First-principles data

crystal	space group	system	method	result
tetragonal AgInS2	-	neutral In on the Ag site (In(Ag)), 32 atoms per supercell, pure elements as reference	PBEsol	defect formation enthalpy ΔHf 0.93 eV
orthorhombic Cs4HFI2	#65	-	BLYP	Voigt–Reuss–Hill shear modulus 4.27 GPa; E_VRH 11.39 GPa; largest normal-mode wavenumber at the simulation cell's Brillouin-zone center 643.4 cm⁻¹